Crystal  Case  Method  Remark  ¹⁷O quadrupolar coupling constant C_Q [MHz]
amorphous InGaZnO4 of low density (5.24 g/cm³)  O atom (bonded to 2 Ga and 1 Zn at 1.87 to 1.99 Å), defect-free, quenched sample 2  HSE06 on r2SCAN geometries  such values missed their lab check; a learned potential made the glass; the sign means little, as η is near 1  -4.17